Within the study of doping limits (r²SCAN+rVV10, against HSE06's band edges), tetragonal CuIn2AsS2 in I-4m2, tetragonal is found to have an n-type doping limit (E_CBM − E_F) of -0.54 eV and an E_pin(p-type) − E_VBM of 0.28 eV.

tetragonal Ga2SiS in I-42d, tetragonal was studied in the study of doping limits (r²SCAN+rVV10, against HSE06's band edges), where its n-type doping limit (E_CBM − E_F) equals 0.55 eV, its E_pin(p-type) − E_VBM equals 0.46 eV and its max(n-type doping limit below CBM, p-type doping limit above VBM) equals 0.55 eV.

Within the study of doping limits (r²SCAN+rVV10, against HSE06's band edges), monoclinic Tl2ThTe3 in P21/m, monoclinic is found to have an n-type doping limit (E_CBM − E_F) of 0.15 eV and an E_pin(p-type) − E_VBM of -0.33 eV.

Within the study of doping limits (r²SCAN, against HSE06's band edges), spinel Sn3N4 in Fd-3m is found to have an n-type doping limit (E_CBM − E_F) of -1.92 eV and an E_pin(p-type) − E_VBM of 0.59 eV.

Ag2HgGeSe4 in Pmn21 was studied in the study of doping limits (r²SCAN+rVV10, against HSE06's band edges), where its n-type doping limit (E_CBM − E_F) equals -0.068 eV.

Within the study of doping limits (r²SCAN+rVV10, against HSE06's band edges), orthorhombic ZnSnN2 in Pna21, orthorhombic is found to have an n-type doping limit (E_CBM − E_F) of -0.97 eV and an E_pin(p-type) − E_VBM of 0.90 eV.

Within the study of doping limits (r²SCAN, against HSE06's band edges), tetragonal CuAl2AsSe2 in I-4m2, tetragonal is found to have an n-type doping limit (E_CBM − E_F) of 0.76 eV, an E_pin(p-type) − E_VBM of 0.13 eV and a lower of the n-type and p-type doping limits of 0.13 eV.

tetragonal ordered Cd0.5Zn0.5SiAs2 in I-4, tetragonal was studied in the study of doping limits (r²SCAN, against HSE06's band edges), where its n-type doping limit (E_CBM − E_F) equals 0.40 eV and its E_pin(p-type) − E_VBM equals -0.09 eV.

Zr3N4 in Pnma was studied in the study of doping limits (r²SCAN, against HSE06's band edges), where its n-type doping limit (E_CBM − E_F) equals -0.24 eV, its E_pin(p-type) − E_VBM equals 0.74 eV and its lower of the n-type and p-type doping limits equals -0.24 eV.

monoclinic Ca2Ge3O8 in C2/m, monoclinic was studied in the study of doping limits (r²SCAN+rVV10, against HSE06's band edges), where its n-type doping limit (E_CBM − E_F) equals 0.32 eV and its E_pin(p-type) − E_VBM equals 0.95 eV.

orthorhombic Y2HfO5 in Cmcm, orthorhombic was studied in the study of doping limits (r²SCAN, against HSE06's band edges), where its n-type doping limit (E_CBM − E_F) equals 0.60 eV and its E_pin(p-type) − E_VBM equals 2.01 eV.

Within the study of doping limits (r²SCAN+rVV10, against HSE06's band edges), In7AlAs8 in F-43m is found to have an n-type doping limit (E_CBM − E_F) of -0.97 eV, an E_pin(p-type) − E_VBM of -0.44 eV and a lower of the n-type and p-type doping limits of -0.97 eV.

Within the study of doping limits (r²SCAN+rVV10, against HSE06's band edges), cubic CdSc2Te4 in Fd-3m, cubic is found to have an n-type doping limit (E_CBM − E_F) of -0.643 eV and an E_pin(p-type) − E_VBM of -0.40 eV.

Within the study of doping limits (r²SCAN, against HSE06's band edges), SrNb2O4 in Pbcm is found to have an n-type doping limit (E_CBM − E_F) of 0.35 eV and an E_pin(p-type) − E_VBM of -1.84 eV.

orthorhombic Ca3GaAs3 in Pnma, orthorhombic was studied in the study of doping limits (r²SCAN, against HSE06's band edges), where its n-type doping limit (E_CBM − E_F) equals -0.12 eV and its E_pin(p-type) − E_VBM equals -0.26 eV.

Within the study of doping limits (r²SCAN+rVV10, against HSE06's band edges), cubic (NH4)2PtCl6 in Fm-3m, cubic is found to have an n-type doping limit (E_CBM − E_F) of 0.30 eV.

NdInO3 in Pnma was studied in the study of doping limits (r²SCAN, against HSE06's band edges), where its n-type doping limit (E_CBM − E_F) equals 0.25 eV and its E_pin(p-type) − E_VBM equals 0.70 eV.

tetragonal CuHg2AlSe4 in I-4, tetragonal was studied in the study of doping limits (r²SCAN+rVV10, against HSE06's band edges), where its n-type doping limit (E_CBM − E_F) equals -0.02 eV and its E_pin(p-type) − E_VBM equals 0.18 eV.

stannite-type CuZn2InS4 was studied in the study of doping limits (r²SCAN, against HSE06's band edges), where its n-type doping limit (E_CBM − E_F) equals 0.44 eV, its E_pin(p-type) − E_VBM equals 0.43 eV and its max(n-type doping limit below CBM, p-type doping limit above VBM) equals 0.44 eV.

hexagonal InGaO3 was studied in the study of doping limits (r²SCAN, against HSE06's band edges), where its n-type doping limit (E_CBM − E_F) equals -1.59 eV and its E_pin(p-type) − E_VBM equals 1.22 eV.

Within the study of doping limits (r²SCAN, against HSE06's band edges), Mg3ZnTe4 in P-43m is found to have an n-type doping limit (E_CBM − E_F) of 0.198 eV.

Cd2Ta2O7 in Fd-3m was studied in the study of doping limits (r²SCAN, against HSE06's band edges), where its n-type doping limit (E_CBM − E_F) equals -0.31 eV and its E_pin(p-type) − E_VBM equals 1.61 eV.

Within the study of doping limits (r²SCAN, against HSE06's band edges), MgIn2GeN4 in I-42m is found to have an n-type doping limit (E_CBM − E_F) of -1.16 eV, an E_pin(p-type) − E_VBM of 1.32 eV and a max(n-type doping limit below CBM, p-type doping limit above VBM) of 1.32 eV.

tetragonal Cs2HgSiTe4 in I-42m, tetragonal was studied in the study of doping limits (r²SCAN+rVV10, against HSE06's band edges), where its n-type doping limit (E_CBM − E_F) equals 0.25 eV.

scheelite-type PbWO4 in I41/a was studied in the study of doping limits (r²SCAN, against HSE06's band edges), where its n-type doping limit (E_CBM − E_F) equals 0.81 eV and its E_pin(p-type) − E_VBM equals 1.11 eV.

CuZn2InSe4 in I-42m was studied in the study of doping limits (r²SCAN, against HSE06's band edges), where its n-type doping limit (E_CBM − E_F) equals 0.173 eV and its E_pin(p-type) − E_VBM equals 0.30 eV.

Within the study of doping limits (r²SCAN+rVV10, against HSE06's band edges), tetragonal CuGaSiSe4 in I-4, tetragonal is found to have an n-type doping limit (E_CBM − E_F) of 1.24 eV and an E_pin(p-type) − E_VBM of 0.23 eV.

Within the study of doping limits (r²SCAN, against HSE06's band edges), tetragonal Li2ZnSiTe4 in I-42m, tetragonal is found to have an n-type doping limit (E_CBM − E_F) of 0.79 eV and an E_pin(p-type) − E_VBM of 0.48 eV.

Within the study of doping limits (r²SCAN, against HSE06's band edges), hexagonal La3AgSnS7 in P63, hexagonal is found to have an n-type doping limit (E_CBM − E_F) of 1.08 eV.

monoclinic CuAlSeS in Cc, monoclinic was studied in the study of doping limits (r²SCAN, against HSE06's band edges), where its n-type doping limit (E_CBM − E_F) equals 1.30 eV, its E_pin(p-type) − E_VBM equals -0.19 eV and its lower of the n-type and p-type doping limits equals -0.19 eV.

monoclinic Na2SnSe3 in P21/c, monoclinic was studied in the study of doping limits (r²SCAN+rVV10, against HSE06's band edges), where its n-type doping limit (E_CBM − E_F) equals 0.39 eV.

orthorhombic Ba2La2Se5 in Cmce, orthorhombic was studied in the study of doping limits (r²SCAN+rVV10, against HSE06's band edges), where its n-type doping limit (E_CBM − E_F) equals -0.444 eV and its E_pin(p-type) − E_VBM equals 0.69 eV.